* P at the (11-22)[1-100] symmetric tilt grain boundary in hcp Ru, substituting on the most open Ru site, one solute atom per 0.95 nm²: r2SCAN meta-GGA (remark: this method missed its lab check) segregation energy from a substitutional site in bulk Ru (negative if bound) -0.31 eV